First-principles data

In-Ga-O in the amorphous phase (In:Ga at. ratio 1:2), O atom (neighbours Ga at 1.84 Å (which has 4 O), In at 2.10 Å (5 O), In at 2.12 Å (6 O); 3.93 Å from the defect) at an O vacancy holding one H (charge 0; as H on metal; the missing O was bonded to 1 In and 2 Ga; nearest metals Ga at 1.7 Å, Ga at 1.9 Å, Ga at 3.0 Å, Ga at 3.2 Å and In at 3.3 Å) | HSE06 on r2SCAN geometries (remark: a learned potential made the glass; it may ionize in a larger cell; this form is never the stable one in HSE06) | l = 0 component of the spin population in the atom's PAW augmentation sphere: 0.007 electrons | l = 1 projected spin population in the atom's PAW augmentation sphere: 0.040 electrons
vapor-phase conversion of TaH3(CH3O)2 and BH3 into TaH4(CH3O) and BH2OCH3 by exchange of ligands | collision-limit rate theory on r2SCAN-D4//ωB97X-D3(BJ) (remark: not checked against measurements; no saddle was found, and the real rate may be far lower; the pair may be trapped as a complex) | decadic logarithm of an upper limit on the reaction rate constant in cm³ per molecule per second at 100 °C in the high-pressure limit: -16.0 | decadic logarithm of an upper limit on the reaction rate constant in cm³ per molecule per second at 200 °C in the high-pressure limit: -14.3 | decadic logarithm of an upper limit on the reaction rate constant in cm³ per molecule per second at 300 °C in the high-pressure limit: -13.1 | decadic logarithm of an upper limit on the reaction rate constant in cm³ per molecule per second at 400 °C in the high-pressure limit: -12.3
ZrO2(-111) (monoclinic, hydroxylated, bridging OH at 4.5 nm⁻²), Hf atom (bonded to 6 C and 2 Cl, and to 2 O of the surface) of intact adsorbed HfCp2Cl2, coverage 0.75 per nm² | r2SCAN ΔSCF on r2SCAN+rVV10 geometries (remark: not checked against measurements; partly dissociated, with a bond stretched by over 18%; at best metastable, as a reacted form is lower; a bond of the surface opens; less sure for a transition metal in a compound) | core-level Hf 4f7/2 binding-energy shift (relative to Hf bonded to 2 Cl and 10 C in gaseous HfCp2Cl2): -0.97 eV | initial-state part of the Hf 4f7/2 shift (relative to Hf bonded to 2 Cl and 10 C in gaseous HfCp2Cl2): 0.09 eV | final-state (screening) part of the Hf 4f7/2 shift (relative to Hf bonded to 2 Cl and 10 C in gaseous HfCp2Cl2): -1.06 eV
gas-phase dissociation As(NEtMe)2(OH) → As(NEtMe)2 + OH | PBE0-D3(BJ)//ωB97X-D3(BJ) (remark: not checked against measurements) | 0 K bond dissociation energy: 3.53 eV
Ga-Zn-O in the amorphous phase (Ga:Zn at. ratio 2:1), Zn atom (bonded to 4 O and 1 H; to 4 O without the defect; 1.93 Å from the defect) at an O vacancy holding two H (charge 0; as two H on metals; the missing O was bonded to 2 Ga and 2 Zn; nearest metals Ga at 2.2 Å, Ga at 2.4 Å, Zn at 2.5 Å, Zn at 2.6 Å and Ga at 3.6 Å) | DFT-r2SCAN (remark: not checked against measurements; a learned potential made the glass; with the core hole its sign may differ) | initial-state ΔBE(Zn 1s) vs. the Zn mean in the defect-free film: -0.50 eV | change in the atom's initial-state Zn 1s binding energy on introducing the defect: -0.23 eV
amorphous SiO2 with a surface fluorine density of 4.1 nm⁻², N atom (bonded to C and Mo; one of 2 alike) of intact adsorbed Mo(NtBu)2(NMe2)2, coverage 0.69 per nm² | PBEsol ΔSCF on r2SCAN+rVV10 geometries (remark: not checked against measurements; one small patch, and a learned potential made the glass; the surface is metastable, as it has a lower form) | core-level N 1s binding-energy shift (relative to N bonded to C and Mo in gaseous Mo(NtBu)2(NMe2)2): 1.02 eV
vapor-phase conversion of NbH2Cl3 and SiH4 into NbH3Cl2 and SiH3Cl by exchange of ligands | transition-state theory with Eckart tunneling on PBE0-D3(BJ)//ωB97X-D3(BJ) (remark: not checked against measurements; a lower saddle may exist) | decadic logarithm of the reaction rate constant in cm³ per molecule per second at 100 °C in the high-pressure limit: -23.8 | decadic logarithm of the reaction rate constant in cm³ per molecule per second at 200 °C in the high-pressure limit: -21.7 | decadic logarithm of the reaction rate constant in cm³ per molecule per second at 300 °C in the high-pressure limit: -20.3 | decadic logarithm of the reaction rate constant in cm³ per molecule per second at 400 °C in the high-pressure limit: -19.3
silicon (100) surface in the 2×1 reconstruction with one chlorine atom bonded to each dimer atom, surface Si atom (bonded to 3 Si, and to C of the adsorbate; 1.9 Å below the adsorbate-free surface's top heavy atom) beside reacted Hf(MeCp)2Me(OMe) (split into C13H17ClHfO (with Cl from the slab, with no bond to the surface) and CH3 (on Si)), coverage 0.42 per nm² | r2SCAN ΔSCF on r2SCAN+rVV10 geometries (remark: its lab check passed, but had no case like this; other products may be lower) | EB(Si 2p3/2) (adsorbate-free surface E_vac = 0, calibrated to one experimental line): 105.01 eV | Si 2p3/2 BE shift from the substrate signal: 0.09 eV | initial-state contribution to the Si 2p3/2 core-level shift relative to the substrate peak: -0.16 eV | final-state relaxation term in BE(Si 2p3/2) − BE(substrate Si 2p3/2): 0.25 eV
dissociation of adsorbed H2 into 2 H adatoms on Mo(110) with PF3 preadsorbed at 3.6 nm⁻², 1.12 nm² cell | harmonic transition-state theory on rev-vdW-DF2 (remark: this method missed its lab check on clean surfaces' barriers; any barrier to entering the layer is left out) | log10 of the probability of reaction per impinging gas molecule at 300 °C, provided the layer does not block it: 0.0
4H-silicon carbide [P63mc, no. 186], substitutional magnesium impurity at the silicon site adjacent to a substitutional nitrogen impurity at the carbon site (Mg_Si–N_C), 4H polytype, charge +1, spin 1, on the hexagonal site of C and the quasi-cubic site of Si, about Cs symmetry, nucleus: Si with 4 C at 1.87 to 1.90 Å, 1.87 Å from the atom with the most spin, mean of 2 alike | DFT-HSE06 (remark: the isotropic part lacks core polarization) | isotropic part of the ²⁹Si hyperfine tensor: 11.7 MHz | b(²⁹Si) (A∥ = a + 2b): -0.75 MHz
PdCl2 bulk [Pnnm], etch reaction PdCl2(s) + en(g) → PdCl2(en)(g) (en = ethylenediamine) | r2SCAN+rVV10 | energy of the overall reaction per atom removed: -0.20 eV
interstitial O near the interface of amorphous Al2O3 on amorphous InGaZnO4, 2.3 Å into the amorphous Al2O3 from interface 1, bonded to 1 Al + 1 In + 1 O at charge +1, bonded to 2 Al + 1 In at charge -2, Fermi level at the VBM of amorphous InGaZnO4, against O2 molecules | HISS (remark: one site in one model; includes a wider rearrangement of the stack; the defect moves or rebonds away from this site; not converged with the cell's size; its depth differs with its charge; not checked against measurements) | formation energy of the defect with charge q = -2: 5.11 eV